Simulation summary

- one Ru atom on a free-standing octahedral (1T) TiS2 monolayer missing one S atom from its upper face: RPBE on r2SCAN+rVV10 geometries (remark: the same calculation in r2SCAN+rVV10 missed its lab check; a lower state that displaces an atom of the sheet isn't counted) binding energy (at its deepest site, against the free atom, positive if bound) 4.46 eV, energy relative to an adatom on the pristine sheet (at its deepest site) -0.06 eV
- single Cu adatom on suspended graphene with one C vacancy, biaxially stretched by 4%: r2SCAN+rVV10 (remark: this method missed its lab check) binding energy (at its deepest site, against the free atom, positive if bound) 5.09 eV, energy relative to the free atom (at the transition state for passing through) -4.56 eV, energy relative to bulk Cu (at its deepest site) -0.95 eV, energy relative to bulk Cu (at the transition state for passing through) -0.42 eV, energy relative to an adatom on the pristine sheet (at its deepest site) -4.31 eV, energy relative to an adatom on the pristine sheet (at the transition state for passing through) -3.78 eV
- one W atom on free-standing monolayer 1T-PtS2 with one S vacancy in the upper face: r2SCAN+rVV10 (remark: this method missed its lab check; a lower state that displaces an atom of the sheet isn't counted) binding energy (at its deepest site, against the free atom, positive if bound) 5.83 eV, energy relative to bulk W (at its deepest site) 2.53 eV
- Sn adatom on a free-standing 1T-ZrS2 monolayer with a nearest-neighbour S divacancy across the layer, one vacancy in the top and one in the bottom face: RPBE on r2SCAN+rVV10 geometries (remark: the same calculation in r2SCAN+rVV10 missed its lab check; the empty opening is metastable) binding energy (at its deepest site, against the free atom, positive if bound) 2.25 eV, energy relative to an adatom on the pristine sheet (at its deepest site) -0.16 eV
- isolated Au atom on a suspended pristine 1T-SnS2 monolayer: r2SCAN+rVV10 (remark: this method missed its lab check) binding energy (at its deepest site, against the free atom, positive if bound) 1.89 eV, energy relative to the free atom (at the transition state for passing through) 0.48 eV, energy relative to bulk Au (at its deepest site) 1.93 eV, energy relative to bulk Au (at the transition state for passing through) 4.29 eV
- Ir (space group Fm-3m), complex of substitutional Ti_Ir with off-centre O_Ir, cell with 108 lattice sites, actual separation 1.87 Å, nominal site separation 2.72 Å, 2 bridging host atoms, O 2-fold coordinated to Ir: RPBE on rescaled r2SCAN geometries (remark: the same calculation in r2SCAN missed its lab check on indium's pairs in Cu and Ag; may include binding to the vacancy beside O; the interaction reaches far, so further shells and periodic images may matter) binding energy (positive if they attract) 0.778 eV
- one palladium atom on an unsupported 1H-phase MoS2 monolayer with one sulfur vacancy on the upper side: HSE06+rVV10 on r2SCAN+rVV10 geometries (remark: the same calculation in r2SCAN+rVV10 missed its lab check) binding energy (at its deepest site, against the free atom, positive if bound) 4.15 eV, energy relative to the free atom (at the transition state for passing through) 1.63 eV, energy relative to an adatom on the pristine sheet (at its deepest site) -2.00 eV, energy relative to an adatom on the pristine sheet (at the transition state for passing through) 3.78 eV
- one Cr atom on a free-standing octahedral (1T) SnS2 monolayer missing one S atom from its upper face: r2SCAN+rVV10 (remark: this method missed its lab check; a lower state that displaces an atom of the sheet isn't counted) binding energy (at its deepest site, against the free atom, positive if bound) 4.21 eV, energy relative to bulk Cr (at its deepest site) -0.46 eV, energy relative to an adatom on the pristine sheet (at its deepest site) -1.01 eV